DFT results

Within r²SCAN, Zr4BN (Imma) is found to have a shear elastic modulus of 64 GPa and a Young modulus of 164 GPa. C8 Hf3 V6 (No. 162) (without spin polarization) was studied in r²SCAN, where its formation energy equals -0.73 eV per atom. N6 Pb2 Sc5 Zr2 (No. 139) was studied in r²SCAN+rVV10, where its calculated density equals 6.54 g cm⁻³, its energy above the lowest-energy combination of other phases equals 161 meV per atom, its cohesive energy of the solid equals 6.23 eV per atom and its DOS at the Fermi level equals 0.22 per eV per atom. S35 Si18 (No. 1) was studied in r²SCAN+rVV10, where its calculated density equals 2.34 g cm⁻³, its energy above the lowest-energy combination of other phases equals 47 meV per atom and its cohesive energy of the solid equals 4.37 eV per atom. Within r²SCAN+rVV10, Ca4 Ge1 Se5 (No. 11) is found to have a magnetic moment of 0.00 μB/atom. Cd1 Hg1 In4 Se8 (No. 216) (temperature: 300, doping: 20) was studied in scattering in proportion to the density of states in r²SCAN with spin-orbit coupling, where its Seebeck coefficient at 300 K and a hole concentration of 10²⁰ cm⁻³ (scattering rate proportional to the DOS) equals 246 μV K⁻¹. the Ge7 O16 Zr1 (100) surface (No. 82) was studied in r²SCAN, where its specific surface energy equals 1.13 J/m2. Within r²SCAN, the B2 Cd1 O4 (10-10) surface (No. 173) is found to have a specific surface energy of 1.07 J/m2.